First-principles data

At the rev-vdW-DF2//r2SCAN+rVV10 level, the reaction N-H* + HfCp(NMe2)3 → N-Hf(C5H5)(NMe2)2* + HNMe2 (HfCp(NMe2)3 = (cyclopentadienyl)tris(dimethylamido)hafnium) at a full inhibitor layer of butanal (bound by butanal → C4H8O*; 0.9 per nm²) on amorphous Si3N4 with surface densities of 4.3 NH2 and 4.3 NH per nm² (1.16 nm² supercell) (remark: not checked against measurements; its edge-sharing tetrahedra may be unusually reactive; one patch of a glass that a learned potential made; the slab has a lower form) shows an apparent activation energy relative to the separated reactants of -0.21 eV, a transition-state energy relative to the adsorbed state of 0.78 eV, a change in transition-state energy on inhibition, inhibited minus uninhibited, most favourable site on each surface of 0.10 eV, a reaction energy before product desorption, relative to the separated reactants of -0.68 eV and a ΔE_rxn (separated reactants → separated products) of -0.58 eV.
At the r2SCAN+rVV10 level, the reaction O-H* + HfCl4 → O-HfCl3* + HCl on amorphous Al2O3 surface bearing 7.2 OH groups per nm² (1.11 nm² supercell) (remark: this method missed its lab check on barriers; one patch of a glass that a learned potential made; other bonds change too; the saddle may be that of another motion; the slab has a lower form) shows an apparent activation energy relative to the separated reactants of -1.69 eV.
According to optB88-vdW//r2SCAN+rVV10, the reaction [C2H3O2]* + WF6 → F* + [C2H3O2]WF5 at a full inhibitor layer of acetic acid (bound by AcOH + OH* → C2H3O2* + H2O; 3.4 per nm²), less one molecule per cell, on amorphous SiO2 surface bearing 4.1 OH groups per nm² (1.45 nm² supercell) (remark: not checked against measurements; an unconfirmed saddle; one patch of a glass that a learned potential made; the slab has a lower form) has an apparent activation energy relative to the separated reactants of 0.29 eV and a transition-state energy relative to the adsorbed state of 0.82 eV.
According to rev-vdW-DF2//r2SCAN+rVV10, the reaction Hf(OtBu)4 → Hf(OtBu)3* + OtBu* (Hf(OtBu)4 = tetrakis(tert-butoxo)hafnium) at a full inhibitor layer of bis(dimethylamino)dimethylsilane (bound by SiMe2(NMe2)2 → SiC4H12N* + C2H6N*; 1.3 per nm²) on bare tungsten(110) (1.48 nm² supercell) (remark: not checked against measurements; from a constrained structure, not a true saddle; the inhibitors move aside, over an unknown barrier) has an apparent activation energy relative to the separated reactants of 2.72 eV, a transition-state energy relative to the adsorbed state of 3.48 eV and a change in transition-state energy on inhibition, inhibited minus uninhibited, most favourable site on each surface of 4.95 eV.
At the rev-vdW-DF2//r2SCAN+rVV10 level, the reaction Ru(cymene)(chd) → C16H21Ru* + H* (by C-H scission; Ru(cymene)(chd) = (1,3-cyclohexadiene)(p-cymene)ruthenium) at a full inhibitor layer of bis(dimethylamino)dimethylsilane (bound by SiMe2(NMe2)2 → SiC6H17N2* + ½ H2; 1.9 per nm²), less one molecule per cell, on bare ruthenium(0001) (1.57 nm² supercell) (remark: not checked against measurements; the top may be a constrained point on the way into the layer) shows an apparent activation energy relative to the separated reactants of -0.01 eV and a change in transition-state energy on inhibition, inhibited minus uninhibited, most favourable site on each surface of 1.82 eV.
According to optB88-vdW//r2SCAN+rVV10, the reaction TaCl5 → TaCl4* + Cl* at a full inhibitor layer of butanethiol (bound by BuSH → C4H9S* + ½ H2; 5.9 per nm²), less one molecule per cell, on bare molybdenum(110) (1.54 nm² supercell) (remark: not checked against measurements; the top may be a constrained point on the way into the layer) has an apparent activation energy relative to the separated reactants of -0.22 eV.
According to RPBE//r2SCAN+rVV10, the reaction Hf(NEtMe)4 → Hf(NEtMe)3* + NEtMe* (dissociative adsorption) on TiN(100) clean surface (1.16 nm² surface cell) (remark: r2SCAN+rVV10 missed its lab check on barriers; crowded by its periodic images) has a TS energy vs. separated reactants of 2.39 eV and a ΔE‡_rev of 0.87 eV.
According to PBE0-D3(BJ) on r2SCAN+rVV10 geometries, the reaction Hf-O + H2 → Hf-H + H-O of one molecule with one Hf-O bond in amorphous HfO2 (at one 2.35 Å bond picked for a low transition state, with the attacked Hf bonded to 6 O, and the leaving O to 3 Hf at angles of 101° and 139° to the bond) (remark: barely checked against measurements; a learned potential made the glass; probably about 0.2 eV too low, to judge by coupled cluster on molecules; the search is unsure in glasses with a metal) has a reaction barrier measured from the free molecule and the empty glass of 0.75 eV and an activation energy Ea from the lowest-energy pre-reaction state at the bond of 0.35 eV.
At the HSE06-D3(BJ)//r2SCAN+rVV10 level, the reaction SiH2Cl2(g) → SiHCl2* + H* (dissociative adsorption; SiHCl2 goes to the P atom and H to the Ge atom) at the two atoms of one dimer (bare Ge and bare P) on clean Ge(001)-2x1 (2.56 nm² surface cell) (remark: r2SCAN+rVV10 missed its lab check on barriers; its electronic state is in doubt) shows a TS energy vs. separated reactants of -0.26 eV.
According to optB88-vdW//r2SCAN+rVV10, the reaction O-H* + HfCl4 → O-HfCl3* + HCl at a full inhibitor layer of acetic acid (bound by AcOH + OH* → C2H3O2* + H2O; 3.9 per nm²), less one molecule per cell, on amorphous Ta2O5 surface bearing 4.7 OH groups per nm² (1.27 nm² supercell) (remark: not checked against measurements; one patch of a glass that a learned potential made; the slab has a lower form) has an apparent activation energy relative to the separated reactants of -1.58 eV, a transition-state energy relative to the adsorbed state of 0.41 eV and a change in transition-state energy on inhibition, inhibited minus uninhibited, most favourable site on each surface of -0.25 eV.
At the rev-vdW-DF2//r2SCAN+rVV10 level, the reaction O-H* + Ru(EtCp)2 → O-Ru(EtCp)* + EtCpH (Ru(EtCp)2 = bis(ethylcyclopentadienyl)ruthenium) at a full inhibitor layer of butanethiol (bound by BuSH + OH* → C4H9S* + H2O; 5.2 per nm²), less one molecule per cell, on amorphous InGaZnO4 surface bearing 6.9 OH groups per nm² (1.16 nm² supercell) (remark: not checked against measurements; a higher saddle may lie on the way; a lower path may exist; a spectator ligand has slipped on or left its metal; one patch of a glass that a learned potential made; the reference layer relaxed to a lower form; the slab has a lower form) shows an apparent activation energy relative to the separated reactants of 3.50 eV, a transition-state energy relative to the adsorbed state of 4.15 eV and a change in transition-state energy on inhibition, inhibited minus uninhibited, most favourable site on each surface of 2.79 eV.
At the rev-vdW-DF2 on r2SCAN+rVV10 geometries level, the reaction Si-CH3 + HCl → Si-Cl + CH4 of one molecule with one Si-CH3 bond in amorphous organosilicate dielectric (SiCOH) averaging 0.33 methyl groups per silicon atom (simulated as Si30C10O55H30) (attack on Si bonded to 3 O and 1 C, cleaving one 1.84 Å bond to C that carries 3 H and 1 Si, at 111°, 111° and 111° to that bond, site chosen for low product energy) (remark: barely checked against measurements; the glass is a bond-switching model; probably about 0.2 eV too low, to judge by coupled cluster on molecules) shows a reaction barrier measured from the free molecule and the empty glass of 1.77 eV and an activation energy Ea from the lowest-energy pre-reaction state at the bond of 2.21 eV.
According to r2SCAN on r2SCAN+rVV10 geometries, the reaction Si-C + HF → Si-F + H-C of one molecule with one Si-C bond in organosilicate glass (SiCOH) with CH2 as a quarter of its bridges (modelled as Si32C16O48H32) (lowest found in a search over such bonds) (remark: barely checked against measurements; the glass is a bond-switching model; probably about 0.2 eV too low, to judge by coupled cluster on molecules) has a reaction barrier measured from the free molecule and the empty glass of 1.19 eV.